Simulation summary

| Formula | Case | Method | Remark | Result |
|---|---|---|---|---|
| adsorbate-free Ru(0001) | band of the up-and-down vibration of H bonded to three Ru (one mode per cell) at the reacting site after the step N2H4 → NHNH2* + H* (N2H4 dissociates at a bond to H), 1.0 nm² surface cell | GGA-PBEsol | not checked against measurements; the product may have lower forms | infrared intensity per cell for polarization perpendicular to the surface 0.1 km/mol |
| Q³ α-cristobalite SiO2(101) surface (4.9 SiOH nm⁻²) | band of the Ru-C stretch of CH bonded to two C and Ru (mixed with the skeletal bend at C bonded to three C and Ru; skeletal bend at Ru bonded to five C and two O; one mode per cell) at the reacting site after the step O-H* + Ru(EtCp)(dmpd) → O-Ru(dmpd)* + EtCpH (dmpd = 2,4-dimethylpentadienyl), 1.6 nm² surface cell | r²SCAN+rVV10 | not checked against measurements; the product may have lower forms | infrared intensity per cell for polarization perpendicular to the surface 0.0 km/mol |
| adsorbate-free Mo(110) | band of the symmetric Mo-Cl stretch of Cl bonded to three Mo (mixed with the symmetric W-Cl stretch of Cl bonded to Mo and W; one mode per cell) at the reacting site after the step WCl5 → WCl4* + Cl*, 1.1 nm² surface cell | rev-vdW-DF2 | not checked against measurements; the product may have lower forms | infrared intensity per cell for polarization perpendicular to the surface 2.0 km/mol |
| adsorbate-free β-Si3N4(0001) surface | band of the rock of CH3 bonded to Si (the highest in wavenumber of 3 such; one mode per cell) at the reacting site after the step SiMe3(NMe2) → SiMe3* + NMe2*, 1.5 nm² surface cell | r²SCAN+rVV10 | not checked against measurements; the product may have lower forms | infrared intensity per cell for polarization perpendicular to the surface 30 km/mol |
| adsorbate-free Au(111) | band of the symmetric Si-C stretch of CH3 bonded to Si (one mode per cell) at the reacting site after the step SiMe3(NMe2) → SiMe3* + NMe2*, 1.2 nm² surface cell | GGA-PBEsol | not checked against measurements; the real surface's full reconstruction is left out; the product may have lower forms | infrared intensity per cell for polarization perpendicular to the surface 11 km/mol |
| amorphous InGaZnO4 with 6.9 OH/nm² | band of the bend of OH bonded to Ga (the lower in wavenumber of 2 such; one mode per cell) at the reacting site before the step O-H* + HfCl4 → O-HfCl3* + HCl, 1.2 nm² surface cell | GGA-PBEsol | not checked against measurements; one small patch, and a learned potential made the glass; rough, from few k-points | IR band intensity per simulation cell (sum over both field directions parallel to the surface) 89 km/mol |
| Si(110) with adsorbed H covering the rest of the surface | band of the rock of SiH3 bonded to Ge (mixed with the rock of SiH3 bonded to Si; 2 modes per cell) at the reacting site after the step Si2H6(g) → SiH3* + SiH3* (at two bonded surface atoms (bare Si and bare Ge)), 1.3 nm² surface cell | rev-vdW-DF2 | not checked against measurements; the product may have lower forms | infrared intensity per cell for polarization perpendicular to the surface 1.2 km/mol |
| Ge(110) with adsorbed H covering the rest of the surface | band of the bend of GeH bonded to three Ge (2 modes per cell) beside the reacting site before the step SiH3CH3(g) → SiH2CH3* + H* (at two bonded surface atoms (bare Ge and bare Ge)), 1.4 nm² surface cell | rev-vdW-DF2 | not checked against measurements | infrared intensity per cell for polarization perpendicular to the surface 1.6 km/mol |
| hydrogen-terminated diamond (111) surface with one H on each surface C | band of the antisymmetric Si-C stretch of CH3 bonded to Si (2 modes per cell) at the reacting site after the step C-H* + SiMe3(NMe2) → C-SiMe3* + HNMe2, 0.9 nm² surface cell | GGA-PBEsol | not checked against measurements; the product may have lower forms | infrared intensity per cell for polarization perpendicular to the surface 0.0 km/mol |
| adsorbate-free Al(111) | band of the antisymmetric C-H stretch of CH3 bonded to N (4 modes per cell) at the reacting site before the step SiMe3* → SiMe2* + Me* (earlier: SiMe3(NMe2) dissociates at its bond to NMe2), 1.1 nm² surface cell | r²SCAN+rVV10 | not checked against measurements | infrared intensity per cell for polarization perpendicular to the surface 11 km/mol |
| bare (10-10) facet of GaN | band of the antisymmetric N-C stretch of CH3 bonded to N (one mode per cell) at the reacting site after the step SiMe3(NMe2) → SiMe3* + NMe2*, 1.0 nm² surface cell | rev-vdW-DF2 | not checked against measurements; the product may have lower forms | infrared intensity per cell for polarization perpendicular to the surface 0.0 km/mol |
| hydroxylated alpha-Al2O3 (0001) carrying 15.3 × 10¹⁴ bridging OH/cm² | band of the bend of CH bonded to two C and Ru (mixed with the bend of OH bonded to two Al; the 5th highest in wavenumber of 5 such; 5 modes per cell) at the reacting site after the step O-H* + Ru(EtCp)2 → O-Ru(EtCp)* + EtCpH, 1.4 nm² surface cell | r²SCAN+rVV10 | not checked against measurements; the product may have lower forms | infrared intensity per cell for polarization perpendicular to the surface 130 km/mol |
| adsorbate-free Rh(111) | band of the rock of CH3 bonded to two Rh (2 modes per cell) at the reacting site after the step OMe* → O* + CH3* (earlier: OMe is adsorbed alone), 1.0 nm² surface cell | GGA-PBEsol | not checked against measurements; the product may have lower forms | infrared intensity per cell for polarization perpendicular to the surface 0.1 km/mol |
| Si0.5Ge0.5(001)-2×1 (clean) | band of the symmetric Si-H stretch of SiH2 bonded to two Si (one mode per cell) at the reacting site after the step Si2H6(g) → Si2H5* + H* (at the two atoms of one dimer (bare Si and bare Si)), 2.5 nm² surface cell | GGA-PBEsol | not checked against measurements; the product may have lower forms | infrared intensity per cell for polarization perpendicular to the surface 17 km/mol |